Q: What does PBEsol on r2SCAN+rVV10 geometries give for a shorted capacitor of polar (Pca21) Hf0.5Zr0.5O2 (111) between Ru(0001) electrodes (8 cation planes thick, ordered alloy, hcp Ru strained to fit the film, abrupt single-domain model, polarization counted from cubic fluorite) (remark: the same calculation in r2SCAN+rVV10 missed its lab check; includes any change in the interface's bonding)?
A: The change in the electron barrier on polarization switching (pointing away from the electrode minus toward it) is -0.19 eV.

Q: What does PBE0-D3(BJ)//ωB97X-D3(BJ) give for the gas-phase ion-pair formation e⁻ + MoO2(NMe2)2 → MoO2(NMe2)⁻ + NMe2⁺ + e⁻ (remark: not checked against measurements; a ground state's spin is unsure; the ion is taken intact, though it has a lower isomer)?
A: The thermochemical threshold energy at 0 K is 10.57 eV.

Q: What does r2SCAN + Landauer transport give for the bcc Ta(110)–hcp Ru(0001) contact (layers listed bottom to top, 9:11 commensurate supercell, up to 0.1% strain, close-packed directions misaligned by 5° between successive crystals) (remark: this method missed its lab check; an idealized interface)?
A: The specific resistance is 0.757 fΩ m², the mean electron reflection probability (incident from the lower Ta) is 56.6 %, the mean electron reflection probability (incident from the upper Ru) is 56.0 % and the Landauer conductance per area is 0.7433 ×10¹⁵ S/m².

Task: estimate the r²SCAN result for the 48 Zn atoms in Ga-Zn-O in the amorphous phase (Ga:Zn at. ratio 1:2) (melt-quench model no. 2, without defects) (remark: not checked against measurements; a learned potential made the glass).
Answer: standard deviation over atoms of the initial-state Zn 1s shift 0.25 eV, lowest initial-state Zn 1s binding-energy shift (relative to their mean) -0.66 eV and highest initial-state Zn 1s binding-energy shift (relative to their mean) 0.73 eV